Computed values

HSE06 hybrid DFT gives a Ge-on-As substitution (GeAs) in cubic ordered Ga0.875Al0.125As (F-43m) (ordered alloy, 16e site, 4 Ga neighbours at a mean 2.46 Å) (remark: not checked against measurements) a highest stable charge q of 0.00 e and a minimum stable charge state of -1 e. DD-RSH-CAM gives a Pd-on-Zn substitution (PdZn) in cubic ordered Mg0.25Zn0.75Se (P-43m) (chemically ordered alloy) a highest stable charge q of 1 e and a minimum stable charge state of -1 e.